Simulation summary

Q: What does HSE06 give for the neutral O interstitial in HfCo6As4 (P-6m2, #187) (33-atom cell, from the pure elements) (remark: doubtful: it includes the strain energy of another functional's geometry)?
A: The defect formation energy is 1.84 eV.

Task: estimate the PBEsol result for a neutral Zn-on-Te antisite defect in Zn4Se3Te (Amm2, #38) (32-atom cell, from the pure elements).
Answer: defect formation energy 3.66 eV

Q: What does PBEsol give for a neutral Ti vacancy defect in TiCo (Pnma, #62) (32-atom cell, Co-rich)?
A: The defect formation energy is 2.33 eV.

Q: What does r²SCAN give for a neutral Si vacancy defect (9-fold site) in MgScPt4Si2 (Amm2, #38) (24-atom cell, from the pure elements)?
A: The defect formation energy is 2.06 eV.